{"compound": "BN cluster model B(NH2)2–NHB(NH2)2 undergoing B–N bond cleavage by HF (aq)", "system": "3 additional explicit water molecules, 1 M etchant, associative mechanism", "method": "ωB97M-V/C-PCM//B3LYP-D4", "remark": "this method missed its lab check", "Gibbs free energy change from the separated reactants to the product complex at 25 °C [kJ/mol]": -42.1}
{"compound": "the aqueous cleavage of the Zr-O bond of Zr(OH)F2-OZr(OH)3 (a cluster model of ZrO2) by HF2⁻", "system": "3 further explicit waters, etchant at 1 mol/L, a path on which the metal first binds the new group", "method": "ωB97M-V/SMD//B3LYP-D4", "remark": "this method missed its lab check; includes the metal's uptake of water; the metal may hold too few waters; forms with a further bridge, which can be much lower, were left out", "Gibbs free energy change from the separated reactants to the product complex at 25 °C [kJ/mol]": -157.7}
{"compound": "aqueous InF2(H2O)-OIn(OH)2(H2O) + HF + H3O⁺ reaction (In–O cleavage, In2O3 cluster model)", "system": "route starting with metal binding of the new group, in 1 M pre-associated etchant with 3 extra explicit solvent waters", "method": "ωB97M-V/SMD//B3LYP-D4", "remark": "this method missed its lab check; includes the metal's uptake of water; the metal may hold too few waters; forms with a further bridge, which can be much lower, were left out", "Gibbs free energy change from the separated reactants to the product complex at 25 °C [kJ/mol]": -137.2}
{"compound": "acidic Si–O hydrolysis (cluster: Si(CH3)3-OH, model for: low-k SiCOH, etchant: aq. H3O⁺)", "system": "with 3 extra water molecules treated explicitly, 1 mol L⁻¹ etchant, direct pathway involving no adduct", "method": "LC-ωPBE-D3(BJ)/SMD//B3LYP-D4", "remark": "this method missed its lab check; a structure keeps a stray imaginary mode; probably too high, as the hydronium must stay beside the bond", "Gibbs free energy change from the separated reactants to the product complex at 25 °C [kJ/mol]": 27.1}
{"compound": "the aqueous cleavage of the Sn-O bond of Sn(OH)3-OZn(OH)(H2O)2 (a cluster model of an oxide of In, Ga, Zn or Sn, such as IGZO or ITO) by water", "system": "3 further explicit waters, in pure water, hydrolysis", "method": "ωB97M-V/C-PCM//B3LYP-D4", "remark": "this method missed its lab check; includes the metal's uptake of water; the metal may hold too few waters; forms with a further bridge, which can be much lower, were left out", "Gibbs free energy change from the separated reactants to the product complex at 25 °C [kJ/mol]": -83.8}
{"compound": "aqueous reaction of H3PO4 with SiF3–N(SiH3)2 (a molecular model of silicon nitride) to cleave the Si–N linkage", "system": "4 additional explicit water molecules, 1 M etchant, associative mechanism", "method": "LC-ωPBE-D3(BJ)/SMD//B3LYP-D4", "remark": "this method missed its lab check", "Gibbs free energy change from the separated reactants to the product complex at 25 °C [kJ/mol]": -16.1}
{"compound": "the aqueous cleavage of the Ti-N bond of Ti(OH)3-NHTi(OH)3 (a cluster model of the oxidised surface of a nitride of Ti) by two HF", "system": "3 further explicit waters, etchant at 1 mol/L, its parts already together, a path on which the metal first binds the new group", "method": "ωB97M-V/SMD//B3LYP-D4", "remark": "this method missed its lab check; includes the metal's uptake of water; the metal may hold too few waters; forms with a further bridge, which can be much lower, were left out", "Gibbs free energy change from the separated reactants to the product complex at 25 °C [kJ/mol]": -177.6}
{"compound": "reaction of SiF3-OPO(OH)2 (cluster model of PSG) with HF and H3O⁺ in aqueous solution that cleaves the Si-O bond", "system": "3 extra explicit H2O, [preassociated etchant] = 1 M, associative mechanism", "method": "LC-ωPBE-D3(BJ)/SMD//B3LYP-D4", "remark": "this method missed its lab check", "Gibbs free energy change from the separated reactants to the product complex at 25 °C [kJ/mol]": -18.0}
{"compound": "silicon nitride wet-etch step in which aqueous H3O⁺ breaks the Si-N bond of the model cluster SiF3-NHSiH3 by acid hydrolysis", "system": "cluster-continuum, 1 added explicit waters, etchant at 1 M, addition–elimination via an adduct", "method": "ωB97M-V/SMD//B3LYP-D4", "remark": "this method missed its lab check; with so few waters the separated reactants lie too high, so the etchant seems too reactive", "Gibbs free energy change from the separated reactants to the product complex at 25 °C [kJ/mol]": -43.8}
{"compound": "the aqueous cleavage of the Si-N bond of Si(NH2)(OH)2-N(SiH3)2 (a cluster model of silicon nitride) by HF with H3PO4", "system": "3 further explicit waters, etchant at 1 mol/L, its parts already together, associative path", "method": "r2SCAN-D4/SMD//B3LYP-D4", "remark": "this method missed its lab check", "Gibbs free energy change from the separated reactants to the product complex at 25 °C [kJ/mol]": -73.0}
{"compound": "wet-etch step in which aqueous HF2⁻ breaks the Ga-O bond of the Ga2O3 cluster model GaCl2(H2O)-OGa(OH)2(H2O)", "system": "extra explicit waters: 3, etchant: 1 M, path: new group binds to the metal first", "method": "ωB97M-V/C-PCM//B3LYP-D4", "remark": "this method missed its lab check; includes the metal's uptake of water; the metal may hold too few waters; forms with a further bridge, which can be much lower, were left out", "Gibbs free energy change from the separated reactants to the product complex at 25 °C [kJ/mol]": -19.4}
{"compound": "Si–O bond-breaking step in the wet etching of SiO2 (modeled by the Si(OH)F2-OSiH3 cluster) by CH3COOH(aq)", "system": "3 additional explicit water molecules, 1 M etchant, associative mechanism", "method": "r2SCAN-D4/SMD//B3LYP-D4", "remark": "this method missed its lab check", "Gibbs free energy change from the separated reactants to the product complex at 25 °C [kJ/mol]": 37.8}
{"compound": "the aqueous cleavage of the Si-N bond of Si(NHSiH3)F2-NHSiH3 (a cluster model of silicon nitride) by water (helped by NH3)", "system": "3 further explicit waters, etchant at 1 mol/L, associative path", "method": "ωB97M-V/C-PCM//B3LYP-D4", "remark": "this method missed its lab check", "Gibbs free energy change from the separated reactants to the product complex at 25 °C [kJ/mol]": -39.4}
{"compound": "aqueous cleavage of the Si-O bond of Si(OH)3-OB(OH)3⁻ (a cluster model of borosilicate glass) by two HF", "system": "3 extra explicit H2O, [preassociated etchant] = 1 M, associative mechanism", "method": "r2SCAN-D4/SMD//B3LYP-D4", "remark": "this method missed its lab check", "Gibbs free energy change from the separated reactants to the product complex at 25 °C [kJ/mol]": -31.2}
{"compound": "Si–Ge bond cleavage in SiH2(GeH3)-GeH3 (a cluster model of SiGe) by F⁻ in aqueous solution", "system": "4 additional explicit water molecules, 1 M etchant, associative mechanism", "method": "r2SCAN-D4/SMD//B3LYP-D4", "remark": "this method missed its lab check", "Gibbs free energy change from the separated reactants to the product complex at 25 °C [kJ/mol]": -6.9}
{"compound": "the aqueous cleavage of the Si-O bond of Si(CF3)(OH)2-OSiH3 (a cluster model of a low-k film or a silane's monolayer) by acid hydrolysis with H3O⁺", "system": "3 further explicit waters, etchant at 1 mol/L, associative path", "method": "PBE0-D3(BJ)/SMD//B3LYP-D4", "remark": "this method missed its lab check; probably too high, as the hydronium must stay beside the bond", "Gibbs free energy change from the separated reactants to the product complex at 25 °C [kJ/mol]": 51.4}
{"compound": "the aqueous cleavage of the Si-N bond of Si(NH2)(OH)2-NHSiH3 (a cluster model of silicon nitride) by F⁻ with NH4⁺", "system": "3 further explicit waters, etchant at 1 mol/L, its parts already together, associative path", "method": "PBE0-D3(BJ)/SMD//B3LYP-D4", "remark": "this method missed its lab check", "Gibbs free energy change from the separated reactants to the product complex at 25 °C [kJ/mol]": -36.4}
{"compound": "Si(NHSiH3)2(NH2)-NH2 + 2 HF reaction in water (Si–N cleavage, silicon nitride cluster model)", "system": "3 extra explicit H2O, [preassociated etchant] = 1 M, associative mechanism", "method": "ωB97M-V/SMD//B3LYP-D4", "remark": "this method missed its lab check", "Gibbs free energy change from the separated reactants to the product complex at 25 °C [kJ/mol]": -107.8}
{"compound": "aqueous-phase Si-O bond-breaking reaction between the H2F3⁻ anion and Si(OH)2F-OH", "system": "3 additional explicit water molecules, 1 M etchant, associative mechanism", "method": "ωB97M-V/C-PCM//B3LYP-D4", "remark": "this method missed its lab check", "Gibbs free energy change from the separated reactants to the product complex at 25 °C [kJ/mol]": -18.6}
{"compound": "NH3-facilitated reaction of water with SiF3-SiH3 (a silicon cluster model) that breaks the Si–Si bond in aqueous solution", "system": "3 additional explicit water molecules, 1 M etchant, associative mechanism", "method": "LC-ωPBE-D3(BJ)/SMD//B3LYP-D4", "remark": "this method missed its lab check", "Gibbs free energy change from the separated reactants to the product complex at 25 °C [kJ/mol]": -142.9}
{"compound": "the aqueous cleavage of the Si-O bond of Si(OH)F2-OH by HF with HCl", "system": "3 further explicit waters, etchant at 1 mol/L, its parts already together, associative path", "method": "ωB97M-V/SMD//B3LYP-D4", "remark": "this method missed its lab check", "Gibbs free energy change from the separated reactants to the product complex at 25 °C [kJ/mol]": 0.8}
{"compound": "hydrolysis of the Si–O bond in the SiO2 cluster model Si(OH)F2-OSiH3 by H2O in aqueous solution", "system": "microsolvated by 2 additional waters, in pure water, associative channel", "method": "DLPNO-CCSD(T)/CBS//B3LYP-D4 plus ωB97M-V/SMD solvation", "remark": "this method missed its lab check", "Gibbs free energy change from the separated reactants to the product complex at 25 °C [kJ/mol]": 23.3}
{"compound": "germanium Ge-Ge bond oxidation (aqueous, oxidizer H2SO5, cluster model GeH(OH)2-GeH3)", "system": "1 mol dm⁻³ preassociated etchant, 3 further water molecules treated explicitly, oxidation in more than one elementary step", "method": "LC-ωPBE-D3(BJ)/SMD//B3LYP-D4", "remark": "this method missed its lab check", "Gibbs free energy change from the separated reactants to the product complex at 25 °C [kJ/mol]": -386.0}
{"compound": "the aqueous cleavage of the Hf-O bond of Hf(OH)3-OAl(OH)2(H2O) (a cluster model of doped or mixed HfO2) by H2O2 (keeping its O-O bond)", "system": "3 further explicit waters, etchant at 1 mol/L, a path on which the metal first binds the new group", "method": "PBE0-D3(BJ)/SMD//B3LYP-D4", "remark": "this method missed its lab check; includes the metal's uptake of water; the metal may hold too few waters; forms with a further bridge, which can be much lower, were left out", "Gibbs free energy change from the separated reactants to the product complex at 25 °C [kJ/mol]": -66.9}
{"compound": "OH⁻-mediated Si-Si bond rupture of SiH2(NH2)-SiH3 in aqueous solution, a cluster model of SRN (silicon-rich nitride)", "system": "3 additional explicit water molecules, 1 M etchant, associative mechanism", "method": "DLPNO-CCSD(T)/CBS//B3LYP-D4 plus ωB97M-V/SMD solvation", "remark": "this method missed its lab check", "Gibbs free energy change from the separated reactants to the product complex at 25 °C [kJ/mol]": -95.8}
{"compound": "In–N bond cleavage by aqueous HF in [In(OH)3–NH2]⁻ (a cluster model of InN in alkaline solution)", "system": "extra explicit waters: 3, etchant: 1 M, path: new group binds to the metal first", "method": "DLPNO-CCSD(T)/CBS//B3LYP-D4 plus ωB97M-V/SMD solvation", "remark": "this method missed its lab check; includes the metal's uptake of water; the metal may hold too few waters", "Gibbs free energy change from the separated reactants to the product complex at 25 °C [kJ/mol]": -66.5}
{"compound": "Hf–N bond scission in HfF3-NHHf(OH)3 (oxidized Hf nitride surface cluster) by aqueous H2O2 with retention of the O–O bond", "system": "extra explicit waters: 3, etchant: 1 M, path: new group binds to the metal first", "method": "PBE0-D3(BJ)/SMD//B3LYP-D4", "remark": "this method missed its lab check; includes the metal's uptake of water; the metal may hold too few waters; forms with a further bridge, which can be much lower, were left out", "Gibbs free energy change from the separated reactants to the product complex at 25 °C [kJ/mol]": -234.0}
{"compound": "aqueous cleavage of the Si-Ge bond of SiH-Ge at a corner of a ten-atom cage cut from silicon and capped with H, as on a (111) face, with Si elsewhere (a cluster model of SiGe) by F⁻", "system": "3 additional explicit water molecules, 1 M etchant, associative mechanism", "method": "r2SCAN-D4/SMD//B3LYP-D4", "remark": "this method missed its lab check", "Gibbs free energy change from the separated reactants to the product complex at 25 °C [kJ/mol]": 20.4}
{"compound": "F⁻-induced Si–Si bond scission in the silicon model cluster SiH(SiH3)2–SiH3 in water", "system": "2 additional explicit water molecules, 1 M etchant, associative mechanism", "method": "DLPNO-CCSD(T)/CBS//B3LYP-D4 plus ωB97M-V/SMD solvation", "remark": "this method missed its lab check", "Gibbs free energy change from the separated reactants to the product complex at 25 °C [kJ/mol]": -16.0}
{"compound": "aqueous cleavage of the Zn-O bond of Zn(OH)(H2O)2-OGa(OH)2(H2O) (a cluster model of an oxide of In, Ga, Zn or Sn, such as IGZO or ITO) by acid hydrolysis with H3O⁺", "system": "3 additional explicit water molecules, 1 M etchant, hydrolysis", "method": "ωB97M-V/SMD//B3LYP-D4", "remark": "this method missed its lab check; includes the metal's uptake of water; the metal may hold too few waters; forms with a further bridge, which can be much lower, were left out", "Gibbs free energy change from the separated reactants to the product complex at 25 °C [kJ/mol]": -46.2}
{"compound": "hydrolytic cleavage of the silicon–nitrogen bond of the SiCN model compound SiF3-NHCH3 by H3O⁺ in aqueous acid", "system": "3 additional explicit water molecules, 1 M etchant, associative mechanism", "method": "r2SCAN-D4/SMD//B3LYP-D4", "remark": "this method missed its lab check; probably too high, as the hydronium must stay beside the bond", "Gibbs free energy change from the separated reactants to the product complex at 25 °C [kJ/mol]": -78.2}
{"compound": "Si-Si bond breaking in Si(OH)F-Si by OH⁻/N(CH3)4⁺ in water, edge site, ten-atom Si cage with H termination, (100)-face cluster model", "system": "3 extra explicit H2O, [preassociated etchant] = 1 M, associative mechanism", "method": "PBE0-D3(BJ)/SMD//B3LYP-D4", "remark": "this method missed its lab check", "Gibbs free energy change from the separated reactants to the product complex at 25 °C [kJ/mol]": -100.7}